Computed values

NH2/NH-terminated a-Si3N4 (4.3 NH2 nm⁻², 4.3 NH nm⁻²), N atom (bonded to 2 C and Ti, and to Si of the surface) of intact adsorbed Ti(NMe2)4, surface coverage 0.86 nm⁻² by HSE06 ΔSCF on r2SCAN+rVV10 geometries (remark: not checked against measurements; one small patch, and a learned potential made the glass; the surface is metastable, as it has a lower form; partly dissociated, with a bond stretched by over 18%; a bond of the surface opens) => core-level N 1s binding-energy shift (relative to N bonded to 2 C and Ti in gaseous Ti(NMe2)4) 0.63 eV
amorphous SiO2 with 4.1 OH per nm², N atom (in C7H11NZr; bonded to 2 C and Zr; accepting an H bond from O) of the adsorbed product of the step O-H* + O-Zr(C5H5)(NMe2)2* → (O)2Zr(C5H5)(NMe2)* + HNMe2 (earlier: ZrCp(NMe2)3 binds at O-H and loses NMe2 as HNMe2), coverage 0.69 per nm² by PBEsol ΔSCF on r2SCAN+rVV10 geometries (remark: not checked against measurements; one small patch, and a learned potential made the glass; the surface is metastable, as it has a lower form; the product may have lower forms) => core-level N 1s binding-energy shift (relative to N bonded to 2 C and Zr in gaseous ZrCp(NMe2)3) 0.89 eV
wurtzite GaN (P63mc), B_Ga-V_N, charge +3, atom: N with 1 B at 1.52 Å and 3 Ga at 2.03 to 2.06 Å, 1.5 Å from the defect by PBEsol ΔSCF on r2SCAN geometries (remark: such values missed their lab check) => core-level N 1s binding-energy shift (relative to the perfect crystal) 1.51 eV
Mo(110)-(2×1) with 0.5 ML of O in threefold hollow sites, N atom (bonded to 3 C, and to Mo of the surface) of intact adsorbed NMe3, surface coverage 0.89 nm⁻² by RPBE ΔSCF on r2SCAN+rVV10 geometries (remark: not checked against measurements) => core-level N 1s binding-energy shift (relative to N bonded to 3 C in gaseous NMe3, after adding the adsorbate-free surface's work function) -0.12 eV
am-Al2O3 with a surface OH concentration of 7.2 per nm², N atom (in C8H25MoN4; bonded to 2 C and Mo; accepting an H bond from O) of reacted Mo(NMe2)4 (turned into C8H25MoN4 (with H from the slab, on O)), surface coverage 0.90 nm⁻² by HSE06 ΔSCF on r2SCAN+rVV10 geometries (remark: not checked against measurements; one small patch, and a learned potential made the glass; the surface is metastable, as it has a lower form; other products may be lower) => core-level N 1s binding-energy shift (relative to N bonded to 2 C and Mo in gaseous Mo(NMe2)4) 0.42 eV
diamond cubic Si (Fd-3m), In on Si's site next to N on Si's site, charge 0, atom: N with 3 Si at 1.91 to 1.92 Å and 1 In at 2.51 Å, part of the defect by r2SCAN ΔSCF (remark: such values missed their lab check; one k-point can split like atoms by about 0.3 eV) => core-level N 1s binding-energy shift (relative to N on Si's site at charge -1) 1.20 eV, initial-state part of the N 1s shift (relative to N on Si's site at charge -1) 1.36 eV, final-state (screening) part of the N 1s shift (relative to N on Si's site at charge -1) -0.16 eV
bare Ru(0001), N atom (in C8H24N4Ta; bonded to 2 C and Ta) of the adsorbed product of the step Ta(NMe2)5 → Ta(NMe2)4* + NMe2*, coverage 0.99 per nm² by RPBE ΔSCF on r2SCAN+rVV10 geometries (remark: not checked against measurements; the product may have lower forms; the hole is probably overscreened in this small cell; a charge-transfer final state, so the main line may lie higher) => core-level N 1s binding-energy shift (relative to N bonded to 2 C and Ta in gaseous Ta(NMe2)5, the mean over its unlike such atoms, after adding the adsorbate-free surface's work function) 0.27 eV
bare TiN(100), N atom (in C2H6N; bonded to 2 C, and to Ti of the surface) of the adsorbed product of the step SiMe2(NMe2)2 → SiMe2(NMe2)* + NMe2*, coverage 0.86 per nm² by r2SCAN ΔSCF on r2SCAN+rVV10 geometries (remark: not checked against measurements; the product may have lower forms) => core-level N 1s binding-energy shift (relative to N bonded to 2 C and Si in gaseous SiMe2(NMe2)2, after adding the adsorbate-free surface's work function) -3.10 eV, initial-state part of the N 1s shift (relative to N bonded to 2 C and Si in gaseous SiMe2(NMe2)2, after adding the adsorbate-free surface's work function) -0.44 eV, final-state (screening) part of the N 1s shift (relative to N bonded to 2 C and Si in gaseous SiMe2(NMe2)2, after adding the adsorbate-free surface's work function) -2.66 eV